Computed values

α-cristobalite SiO2(101) surface with 4.9 single silanol groups per nm², band of the bend of OH bonded to Si (mixed with the Si-O stretch of OH bonded to Si; motion of the slab's own bonds; the 4th highest in wavenumber of 6 such; one mode per cell) at the reacting site before the step Si-O-H* + HfCl4 → Si-O-HfCl3* + HCl (earlier: SiCl4 binds at O-H and loses Cl as HCl, then H2O replaces the grafted group's Cl with OH, releasing HCl (three times)), 1.6 nm² cell
functional: PBEsol
remark: such values missed their lab check in r2SCAN+rVV10
harmonic frequency: 1014 1/cm

β-Si3N4(0001) with 6.0 NH2 and 6.0 NH per nm², band of the antisymmetric deformation of CH3 bonded to N (8 modes per cell) at the reacting site before the step N-Hf(NH2)(NMe2)2* + NH3 → N-Hf(NH2)2(NMe2)* + HNMe2 (earlier: Hf(NMe2)4 binds at N-H and loses NMe2 as HNMe2, then NH3 replaces the grafted group's NMe2 with NH2, releasing HNMe2), 1.5 nm² cell
functional: r²SCAN+rVV10
remark: such values missed their lab check in r2SCAN+rVV10
mean harmonic wavenumber weighted by IR intensity: 1472 1/cm
ω_harm (D in place of H): 1061 1/cm

otherwise H-covered Si(001)-2×1, band of the antisymmetric Si-H stretch of SiH3 bonded to Ge (2 modes per cell) at the reacting site after the step SiH3CH3(g) → SiH3* + CH3* (at the two atoms of one dimer (bare Si and bare Ge)), 2.4 nm² cell
functional: rev-vdW-DF2
remark: the product may have lower forms
mean harmonic wavenumber weighted by IR intensity: 2144 1/cm